At the r²SCAN-D4//ωB97X-D3(BJ) level, gaseous GaH2(OEt) (name: ethoxodihydridogallium) (remark: not checked against measurements) shows a vertical ionization energy of 9.80 eV, an adiabatic ionization energy of 8.98 eV, an adiabatic electron affinity of 0.40 eV and an anion vertical detachment energy of 1.24 eV.
According to ωB97M-V//ωB97X-D3(BJ), gaseous RuCp(SiH3)(CO)2 (name: dicarbonyl(cyclopentadienyl)(silyl)ruthenium) (remark: not checked against measurements) has a vertical ionization energy of 8.38 eV, an adiabatic ionization energy of 7.78 eV, an adiabatic electron affinity of 0.23 eV and an anion vertical detachment energy of 1.37 eV.
At the PBE0-D3(BJ)//ωB97X-D3(BJ) level, gaseous SiH2(OSiH3) (name: dihydrido(siloxo)silicon) (remark: not checked against measurements) shows a vertical ionization energy of 8.33 eV, an adiabatic ionization energy of 7.17 eV, a vertical electron affinity of 0.64 eV, an adiabatic electron affinity of 1.40 eV and an anion vertical detachment energy of 2.16 eV.
According to B2GP-PLYP-D3(BJ)//ωB97X-D3(BJ), gaseous MoOBr2 (name: dibromooxomolybdenum) (remark: not checked against measurements) has a vertical ionization energy of 8.94 eV, an adiabatic ionization energy of 8.72 eV, a vertical electron affinity of 2.02 eV, an adiabatic electron affinity of 2.14 eV and an anion vertical detachment energy of 2.17 eV.
At the ωB97M-V//ωB97X-D3(BJ) level, gaseous HfCl3(NH2) (name: amidotrichlorohafnium) (remark: not checked against measurements) shows a vertical ionization energy of 10.46 eV, an adiabatic ionization energy of 9.85 eV, a vertical electron affinity of 0.05 eV, an adiabatic electron affinity of 0.68 eV and an anion vertical detachment energy of 2.15 eV.
At the CCSD(T)//ωB97X-D3(BJ) level, gaseous TiOI2 (name: diiodooxotitanium) (remark: not checked against measurements) shows a vertical ionization energy of 9.83 eV, an adiabatic ionization energy (the cation is rearranged) of 9.41 eV and an adiabatic electron affinity of 2.71 eV.
According to B2GP-PLYP-D3(BJ)//ωB97X-D3(BJ), gaseous VO(OH)3 (name: trihydroxooxovanadium) (remark: not checked against measurements; spin-contaminated) has a vertical ionization energy of 11.62 eV.
According to r²SCAN-D4//ωB97X-D3(BJ), gaseous SiH2(OMe)2 (name: dimethoxysilane) (remark: not checked against measurements) has a vertical ionization energy of 9.94 eV and an adiabatic ionization energy of 9.58 eV.